First-principles data

Calculations on As_Se (site 2 of 3) in Ga2In2SSe3 (No. 156) (8.33% As doping) with PBE+D3(BJ) (remark: doubtful: the moment doesn't fit the electron count, so bands are partly filled on this k-mesh) yield a total magnetic moment per cell of 0.555 μ_B and a maximum local spin moment of 0.049 μ_B.